{"compound": "monoclinic BaO12Sn4Sr3", "space_group": "Pm, No. 6", "method": "r2SCAN + SOC", "VB spin splitting [meV]": 0.00, "spin-orbit-induced spin splitting in the conduction band [meV]": 0.00}